Calculated properties

formula & system & theory & mean N–Al distance (defect N to 2 Al neighbours) [Å] & total spin magnetic moment [μ_B] \\
\hline
sapphire (Al$_2$O$_3$) & (N$_{\mathrm{O}}$ + Cu$_{\mathrm{i}}$) complex, C1-symmetric defect with net charge 0 & r2SCAN & 1.868 & 0 \\